Computed values

Formula & Symmetry & Functional & Shear modulus of elasticity [GPa] & Elastic modulus (E) [GPa] & Poisson's ratio & ρ [g/cm3] & Bulk modulus −V(∂P/∂V) [GPa] & Elastic anisotropy (universal index) \\
\hline
In3ScS6 & R3 & DFT (r2SCAN) & 29.6 & 79.5 & 0.34 & 4.38 & 84.1 & 0.15 \\
Ga2Rh5Fe & I4/mmm & DFT (r2SCAN) & 96.9 & 254 & 0.31 & 10.8 & 225 & 0.90 \\
LiScO2 & I41/amd & DFT (r2SCAN) & 87.3 & 214 & 0.23 & 3.44 & 114 & 1.1 \\
full-Heusler AlTaFe2 & Fm-3m & DFT (r2SCAN) & 162 & 397 & 0.22 & 10.5 & 239 & 0.00 \\
Cd3O2S & Cc & DFT (r2SCAN) & 16.0 & 45.2 & 0.41 & 5.91 & 87.6 & 2.6 \\
ZrSc7 & Pmm2 & DFT (r2SCAN) & 38.1 & 94.6 & 0.24 & 3.41 & 60.8 & 0.03 \\
Ga2RuZr6 & P-62m & DFT (r2SCAN) & 52.3 & 136 & 0.30 & 7.17 & 114 & 0.05 \\
Tl5Ca3 & Cmcm & DFT (r2SCAN) & 13.5 & 36.0 & 0.34 & 8.30 & 36.5 & 0.93 \\
V2FeRh & P4/mmm & DFT (r2SCAN) & 81.1 & 209 & 0.29 & 8.19 & 164 & 0.51 \\
Hf3TiC4 & Cmmm & DFT (r2SCAN) & 191 & 456 & 0.19 & 11 & 246 & 0.00 \\
Bi6MoO12 & R-3 & DFT (r2SCAN) & 27.5 & 72.8 & 0.32 & 8.75 & 67.0 & 3.4 \\
C12H24N2O2 & P21/c & r²SCAN+rVV10 & 7.5 & 19.3 & 0.28 & 1.29 & 13.4 & 3.3 \\
Sc4BiSbTe2 & P2/m & r²SCAN+rVV10 & 40.0 & 100 & 0.25 & 6.21 & 68.0 & 1.2 \\
ZnTaTi2C & P4/mmm & DFT (r2SCAN) & 98.2 & 249 & 0.27 & 8.07 & 179 & 0.50 \\
Sn5AsP4 & Immm & DFT (r2SCAN) & 47.7 & 119 & 0.25 & 6.02 & 79.6 & 0.38 \\
HfSc4 & Cmmm & DFT (r2SCAN) & 37.0 & 92.9 & 0.25 & 4.95 & 62.9 & 0.26 \\
ZrTe4 & P4/mcc & r²SCAN+rVV10 & 24.5 & 58.2 & 0.19 & 6.34 & 30.4 & 0.62 \\
GaAg2GeTe4 & I-4 & r²SCAN+rVV10 & 7.3 & 20.7 & 0.42 & 5.77 & 45.4 & 0.44 \\
ReSm2C2 & Pnma & DFT (r2SCAN) & 68.8 & 174 & 0.26 & 9.64 & 121 & 0.31 \\
MgY3Ca3S8 & R-3m & DFT (r2SCAN) & 44.0 & 109 & 0.23 & 3.21 & 68.2 & 0.50 \\
SnAg4La5 & P4/mmm & DFT (r2SCAN) & 12.5 & 34.9 & 0.39 & 7.29 & 53.9 & 2.5 \\
IrMn5 & C2/m & DFT (r2SCAN) & 65.2 & 162 & 0.24 & 9.11 & 104 & 2.1 \\
Ag2BaSe2 & I4/mmm & r²SCAN+rVV10 & 23.0 & 60.7 & 0.32 & 6.92 & 56.7 & 0.21 \\
Hg3AsSe4Br & P63mc & r²SCAN+rVV10 & 14.8 & 38.3 & 0.29 & 7.22 & 26.6 & 1.1 \\
tin arsenide & I4mm & r²SCAN+rVV10 & 35.9 & 90.0 & 0.25 & 6.55 & 56.1 & 1.6 \\
C10H15N3OS & P-1 & r²SCAN+rVV10 & 6.9 & 17.5 & 0.27 & 1.37 & 11.5 & 2.6 \\
La14YZr & P4/mmm & DFT (r2SCAN) & 11.1 & 29.0 & 0.31 & 6.19 & 25.2 & 1.4 \\
Ni3MgCa2As4 & P-4m2 & DFT (r2SCAN) & 40.8 & 107 & 0.31 & 5.54 & 91.0 & 0.16 \\
VAlInF6 & P312 & r²SCAN+U & 13.8 & 37.3 & 0.35 & 3.59 & 39.3 & 1.0 \\
CoTiSi & Pnma & DFT (r2SCAN) & 106 & 267 & 0.26 & 5.80 & 185 & 0.28 \\
CeNi4Si & Cmmm & DFT (r2SCAN) & 66.8 & 177 & 0.33 & 8.25 & 168 & 0.30 \\
Ag2PtIrLa4 & P2/m & DFT (r2SCAN) & 20.3 & 54.0 & 0.33 & 8.25 & 52.1 & 1.2 \\